Calculated properties

formula, system, functional, r_B–I (bond formed during the reaction) [Å], Mayer bond order of the new B–I bond made by the reaction
saddle point for the gas-phase NbI₅ + BCl₃ → NbClI₄ + BCl₂I ligand-exchange reaction, step 2 of the 2-step singlet mechanism, ωB97X-D3(BJ), 2.19, 0.99